Simulation summary

When Cs3AuBr2 [I4/mmm] is calculated with mBEEF, the directional harmonic mean hole mass ⟨1/m$_h$*⟩⁻¹ is 1.185 m0.
When PtSn$_2$S$_3$Se$_3$ [P3m1] is calculated with r2SCAN+rVV10, the directional harmonic mean hole mass ⟨1/m$_h$*⟩⁻¹ is 1.217 m0.
We ran GFN1-xTB (tight binding) on LiAg$_3$I$_4$ [I$\bar{4}$2m] and found that its directional harmonic mean hole mass ⟨1/m$_h$*⟩⁻¹ is 0.705 m0, its modulus of rigidity (Hill average) is 9.39 GPa, its E$_{VRH}$ is 26.04 GPa, its single-crystal elastic constant C11 is 45.80 GPa and its single-crystal elastic constant C12 is 34.50 GPa.
When CsAuCdTe$_2$ [Cmme] is calculated with optB88-vdW, the directional harmonic mean hole mass ⟨1/m$_h$*⟩⁻¹ is 0.549 m0.